First-principles data

* nickel cobalt silicide (Ni6CoSi7) (No. 123): r2SCAN meta-GGA frequency of the lowest Γ-point optical mode (negative values denote imaginary frequencies) 45.55 cm^-1
* HfZr3Ti3Sn (P3m1): PET-MAD-S 1.6 (machine-learned potential) frequency of the lowest Γ-point optical mode (negative values denote imaginary frequencies) 43.12 cm^-1
* Fe7Rh3PdNi3 intermetallic (No. 99): PET-OMat-S (machine-learned potential) frequency of the lowest Γ-point optical mode (negative values denote imaginary frequencies) 43.77 cm^-1
* Nb8Ni3Pd intermetallic (No. 12): DFT (PBEsol) frequency of the lowest Γ-point optical mode (negative values denote imaginary frequencies) 92.29 cm^-1
* Ti2InGe (P4/mmm): DFT (PBEsol) frequency of the lowest Γ-point optical mode (negative values denote imaginary frequencies) 98.88 cm^-1
* C4F6 (No. 166), +3% (0001) biaxial strain: rVV10 frequency of the lowest Γ-point optical mode (negative values denote imaginary frequencies) -39.02 cm^-1
* AlMo3 intermetallic (No. 71): MACE-MPA-0 (machine-learned potential) frequency of the lowest Γ-point optical mode (negative values denote imaginary frequencies) 138.7 cm^-1
* CsBe4Sb3 (P4/mmm): DFT (PBEsol) frequency of the lowest Γ-point optical mode (negative values denote imaginary frequencies) -86.98 cm^-1
* Be2Mg3SSe4 (No. 119): r2SCAN meta-GGA frequency of the lowest Γ-point optical mode (negative values denote imaginary frequencies) 49.27 cm^-1
* Ag6CdAl intermetallic (No. 123): DFT (PBEsol) frequency of the lowest Γ-point optical mode (negative values denote imaginary frequencies) 77.14 cm^-1
* CdSnSeTe, two-dimensional (2D) nanosheet, +2% in-plane biaxial strain: r2SCAN meta-GGA frequency of the lowest Γ-point optical mode (negative values denote imaginary frequencies) 17.80 cm^-1
* Sr6N2BiAs (No. 225): PET-OMAD-S+D3(BJ) (machine-learned potential) frequency of the lowest Γ-point optical mode (negative values denote imaginary frequencies) -39.63 cm^-1
* KB3S5 (P1): PET-OMat-S (machine-learned potential) frequency of the lowest Γ-point optical mode (negative values denote imaginary frequencies) 63.08 cm^-1
* Mn4Co3Pt intermetallic (No. 123): r2SCAN meta-GGA frequency of the lowest Γ-point optical mode (negative values denote imaginary frequencies) 89.89 cm^-1
* Ca4RhGa3 intermetallic (No. 25): PET-MAD-S 1.6 (machine-learned potential) frequency of the lowest Γ-point optical mode (negative values denote imaginary frequencies) 53.68 cm^-1
* RePt2SSe5 (No. 156): r2SCAN+rVV10 (remark: doubtful) frequency of the lowest Γ-point optical mode (negative values denote imaginary frequencies) 25.36 cm^-1